## Nb6MoMn in Cmmm
AM05 results
density of states within about 0.4 eV of the Fermi level: 0.924 states/eV per atom